First-principles data

| crystal | symmetry | case | theory | remark | result |
|---|---|---|---|---|---|
| Ti₅Ge₃ | P6₃/mcm, #193 | Fe-for-Ti substitution (FeTi) (8-fold site), 1 of 20 replaced | PBEsol | - | density of states within about 0.4 eV of the Fermi level 0.778 states/eV per atom; spin polarisation near the Fermi level 1.61 %; largest spin moment on one atom 1.610 μB |
| BaCaGeS₄ | P2₁/m, #11 | N-for-S substitution (NS) (site 1 of 3), 1 of 16 replaced | TASK | doubtful | calculated widest gap near the Fermi level 2.102 eV |
| Pt3AgCu2Al2 | Pmmm | - | PBEsol | - | density of states within about 0.4 eV of the Fermi level 0.249 states/eV per atom |
| ZrGeO4 | P4/nbm | - | HSE06 | doubtful: the cell and its end members may not have kept one structure | energy of mixing from GeO2 and ZrO2 in the Pbcn structure -8.254 meV/atom |
| DyNiIn₂ | Cmcm, #63 | - | MACE-MPA-0 (machine-learned potential) | - | volume 20.9 Å³/atom |
| MgNiSi | P4/nmm | neutral Mg interstitial, 48-atom cell | HSE06 | doubtful: a label or description may not fit the structure that was computed | density of states within about 0.4 eV of the Fermi level 0.358 states/eV per atom |
| Ca₂TeCl₂ | P3̄m1, #164 | - | DD-r²SCANH | - | calculated widest gap near the Fermi level 4.511 eV; calculated gap between filled and empty levels 4.511 eV |
| TaMoReSe₆ | Cm, #8 | freestanding sheet, 1 layer thick | r²SCAN+D3(BJ) | - | cleavage energy 0.45 J/m2 |
| SnGeSe₃ | P3̄1m, #162 | freestanding sheet, N = 2 layers | HSE06 | - | calculated band gap 0.00 eV |
| PtCu₆ | R3̄m, #166 | - | PET-MAD-S 1.6 (machine-learned potential) | - | elastic constant C11 241.6 GPa; elastic constant C12 113.4 GPa; elastic constant C13 87.77 GPa; elastic constant C33 275.3 GPa; elastic constant C44 25.70 GPa |
| ordered Sn₀.₂₅Ge₀.₇₅ | I4̄2d, #122 | - | r2SCAN | - | lattice constant a 5.910 Å; lattice constant c 11.76 Å; density 5.444 g/cm³; mean distance to the nearest neighbour 2.515 Å; shortest distance between two atoms other than H 2.472 Å |
| Y₃NpSb₄ | Pm3̄m, #221 | - | PBEsol | - | bulk modulus 67 GPa |
| Sr2Ir | - | (110) film, about 8 Å thick, with Pt for the outermost Ir | rev-vdW-DF2 | - | work function 2.97 eV |
| Ba₂CaAu | R3m, #160 | - | HISS | - | density of states within about 0.4 eV of the Fermi level 0.944 states/eV per atom |
| Zr₂AlN(112̄0) slab | R3̄m, #166 | 9.6 Å thick | r²SCAN+rVV10 | - | work function 3.25 eV |
| Ba₃SrTaNbO₉ | P3m1, #156 | - | PBEsol | - | volume 15.5 Å³/atom |
| Al3VO6 | Cm | - | r2SCAN | - | mean electron mass 2.09 m_e |
| Ca₅Ge₃ | I4/mcm, #140 | Si-for-Ge substitution (SiGe) (8-fold site), 1 of 12 replaced | r2SCAN | - | lattice constant a 7.689 Å; lattice constant c 14.79 Å; mean distance from the doped site to its 8 nearest neighbours 3.262 Å; change in volume per atom -0.156 % |
| Ta₃W₁₂Mo | C2/m, #12 | Bi-for-W substitution (BiW) (site 5 of 6), 1 of 36 replaced | SOGGA | doubtful: it includes the strain energy of another functional's geometry | substitution energy 3.16 eV |
| CuSnBi | F4̄3m, #216 | Al-for-Sn substitution (AlSn), 1 of 8 replaced | mBEEF | doubtful: it includes the strain energy of another functional's geometry | substitution energy -0.06 eV |
| Zr₂CuZn₆(0001) slab | P3̄m1, #164 | 11.0 Å thick | HSEsol+SOC | - | calculated band gap 0.00 eV |
| ZrAg₅ | P4/mmm, #123 | Mg-for-Ag substitution (MgAg) (site 3 of 3), 1 of 20 replaced | HSE06 | - | substitution energy -0.25 eV |
| Ti₃SiCN | P3̄m1, #164 | Ge-for-C substitution (GeC), 1 of 8 replaced | PBEsol | - | substitution energy 4.32 eV |
| Rb₃PoH | R3̄m, #166 | Se-for-Po substitution (SePo), 1 of 7 replaced | r2SCAN | - | lattice constant a 7.989 Å; lattice constant c 9.787 Å; mean distance from the doped site to its 12 nearest neighbours 3.908 Å; change in volume per atom -1.957 % |